r²SCAN predicts that H at the Σ11 (113)[1-10] symmetric tilt grain boundary in fcc Cu (one solute atom per 0.85 nm²) (remark: not checked against measurements) has a segregation energy of the interstitial solute to the free surface, referenced to an interstitial site in bulk Cu, most favourable site on either fracture surface (negative favours segregation) of -0.78 eV.